amorphous HfO2 with 6.7 OH per nm², Hf atom (bonded to 4 F, and to 3 O of the surface) of intact adsorbed HfF4, coverage 0.84 per nm² / PBEsol ΔSCF on r2SCAN+rVV10 geometries (remark: not checked against measurements; one small patch, and a learned potential made the glass; less sure for a transition metal in a compound) / Hf 4f7/2 BE shift from Hf with 4 bonded F neighbors in HfF4 vapor -3.33 eV